DFT results

crystal & space group & system & method & remark & ionisation energy [eV] & experiment \\
\hline
(110)-oriented chalcopyrite BeSnAs₂ surface & I4̄2d, #122 & 4.0 Å slab & RPBE & - & 4.95 & - \\
HfSiC2 & R3m & (11-20) surface, 9.9 Å film & r²SCAN & - & 3.80 & - \\
SrBiS₂F & P4/nmm, #129 & 2D sheet, 2 monolayers & rev-vdW-DF2 & - & 5.40 & - \\
InAlN2 & Pmn21 & (100) surface, 9.9 Å film & PBEsol & - & 5.58 & - \\
(112̄0)-oriented SnGe₂S₃ surface & P3m1, #156 & 5.8 Å slab & PBEsol & - & 4.50 & - \\
HfSnO4 & P21/m & (100) surface, 11.3 Å film & PBEsol & - & 7.04 & - \\
CdI₂ & - & S(I) in a sheet, in-plane strain εxx = εyy = +1%, 12.5% S & HSE06 & doubtful & 6.83 & - \\
(112̄0)-oriented CdHgZnS₃ surface & P3m1, #156 & 8.2 Å slab & PBE & - & 5.90 & - \\
(0001)-oriented hexagonal diamond Si surface & - & slab thickness 9.5 Å, H-passivated & HSE06@PBE & - & 4.95 & - \\
(010)-oriented SiO₂ surface & Pna2₁, #33 & 7.1 Å slab & PBE & - & 8.07 & SiO2 (amorphous): ionisation energy 9.4 eV \\
CdHgTe2 & R3m & (11-20) surface, 4.7 Å film & PBE & - & 5.24 & - \\
(010)-oriented Mg₄ZnO₅ surface & Immm, #71 & 6.3 Å slab & PBEsol & - & 4.94 & - \\